DFT results

## Cu₆SnO₃ [No. 148]
r2SCAN results
shear modulus G: 39 GPa
E-modulus: 107 GPa

## Ba2Ta15O32 [R-3]
r2SCAN results
shear modulus G: 79 GPa
E-modulus: 201 GPa

## Be₂Al₂O₅ [No. 20]
r2SCAN results
shear modulus G: 147 GPa
E-modulus: 359 GPa

## NaNi₂O₄ [No. 59]
r2SCAN+U results
shear modulus G: 46 GPa
E-modulus: 118 GPa

## BaGaSnH [No. 160]
r2SCAN results
shear modulus G: 23 GPa
E-modulus: 58 GPa

## ordered Sr₀.₂₅Ca₀.₇₅Cl₂ [No. 221]
r2SCAN results
shear modulus G: 14 GPa
E-modulus: 37 GPa

## Mn₂WSi [No. 225]
r2SCAN results
shear modulus G: 158 GPa
E-modulus: 404 GPa

## MnFeCo₂ [No. 225]
r2SCAN results
shear modulus G: 123 GPa
E-modulus: 306 GPa